Simulation summary

Formula	Symmetry	Case	Functional	Defect formation enthalpy ΔH_f [eV]
Cu2HgSnSe3S	Cm	neutral Cu vacancy, Cu-rich	r²SCAN	0.5
Cs2BeAlTiO4(AsO4)	P21	neutral O vacancy, O-rich	r²SCAN	2.7
Cr2GeC MAX phase	P63/mmc	neutral Ge vacancy, Ge-rich	r²SCAN	1.2
YMoO3	Pnma	neutral molybdenum vacancy, Mo-rich chemical potentials	r2SCAN+U	2.7
Li2LaBiTe	R-3m	neutral tellurium vacancy, Te-rich chemical potentials	r2SCAN+D4	3.7
CaMo3Se4	P-1	neutral selenium vacancy, Se-rich chemical potentials	r²SCAN	3.4
Na3HgRu4O12	R3	neutral oxygen vacancy, O-rich chemical potentials	r²SCAN	2.0
Be9C3N2	Immm	neutral nitrogen vacancy, N-rich chemical potentials	r²SCAN	5.2